Computed values

1. triclinic Zn$_2$CuP$_2$O$_8$ (P-1), -3.6% (100) biaxial strain, out-of-plane dimension fixed: r2SCAN highest spin moment of any atom 0.683 μB, energy difference ΔE with respect to the unstrained lattice 21.95 meV/atom, mean in-plane stress σ$_∥$ (positive = tensile) -9.167 GPa
2. orthorhombic MoTa$_3$Se$_8$ (Imm2), uniaxial [100] strain of +1%, laterally clamped: r²SCAN+D3(BJ) theoretical bandgap 0.00 eV
3. orthorhombic La$_4$GeAsSe$_2$ (Imma), Imma-type order, 62% pairs of dissimilar atoms: vdW-DF-cx density of states within about 0.4 eV of the Fermi energy 0.327 states/eV per atom
4. tetragonal AlCr$_6$Si (P4/mmm): PET-OMat-S (machine-learned potential) (remark: without LO-TO splitting) ω$_{max}$(Γ) 393 cm⁻¹
5. monoclinic TaAgO$_3$ (C2/m), at 3 gigapascals: r2SCAN theoretical minimum vertical band gap 2.403 eV
6. cubic Li$_6$PO$_5$I (F-43m): RPA@r²SCAN formation enthalpy -2.30 eV/atom
7. tetragonal AuSr$_2$LiO$_4$ (P4/mmm): vdW-DF2 CBM effective mass 1.05 m0
8. MgGeAl2In2O8 (Cm): r2SCAN lattice parameter a 9.799 Å, b-axis lattice constant 6.292 Å, c 6.072 Å, theoretical density 5.285 g/cm³, average nearest-neighbor distance 1.905 Å, lattice angle β of the conventional cell 121.4 deg
9. rhombohedral CB$_4$Cl$_6$O (R3m), shear strain of +3% between the [11-20] and [0001] directions: rVV10 (remark: doubtful: two programs disagree under rVV10) CBM effective mass 2.15 m0
10. monoclinic Bi$_2$Si$_2$O$_7$ (C2/m): HSE06 CBM effective mass 0.73 m0
11. tetragonal Al$_3$Ni$_2$Fe (P4/mmm): PET-OMat-S (machine-learned potential) bulk modulus B$_0$ 164 GPa
12. tetragonal La$_2$NBi (P4/nmm): r2SCAN cell volume per atom 27.8 Å3/atom
13. monoclinic K$_2$Se$_5$ (C2/m): r2SCAN cell volume per atom 29.2 Å3/atom
14. orthorhombic Hg$_3$Pt$_3$La$_2$ (Amm2), ε$_{biax}$ = -2.4% in the (001) plane: PBEsol cell volume per atom 21.9 Å3/atom
15. Y3PSb2 (P-3m1), +0.75% biaxial strain in the (0001) plane: HSE06 theoretical bandgap 0.00 eV
16. tetragonal Pb$_2$Ni$_2$Np (I4/mmm): r2SCAN density of states within about 0.4 eV of the Fermi energy 1.052 states/eV per atom, spin polarization near the Fermi level 23.05 %, highest spin moment of any atom 4.133 μB